Calculated properties

PBEsol ΔSCF on r²SCAN+rVV10 geometries run on α-cristobalite SiO2(101) with 4.9 Q³ silanols/nm², C atom (in C3H9O4Si; bonded to 3 H and Si) of the adsorbed product of the step O-SiHMe(OEt)* + O3 → O-SiMe(OEt)(OOOH)* (earlier: SiHMe(OEt)2 binds at O-H and loses OEt as EtOH), adsorbed at an areal density of 0.61/nm² (remark: its lab check passed, but had no case like this; the product may have lower forms) finished: binding energy Eb of the carbon 1s level with respect to the vacuum level of the surface without adsorbates (calibrated to one measured line) = 290.42 eV
HSE06 ΔSCF on r²SCAN+rVV10 geometries run on amorphous HfO2 surface with F at an areal density of 6.7 atoms/nm², C atom (bonded to 2 H, C and Zn) of intact adsorbed ZnEt2, adsorbed at an areal density of 0.84/nm² (remark: its lab check passed, but had no case like this; one small patch, and a learned potential made the glass; the surface is metastable, as it has a lower form; a bond of the surface opens) finished: binding energy Eb of the carbon 1s level with respect to the vacuum level of the surface without adsorbates (calibrated to one measured line) = 289.21 eV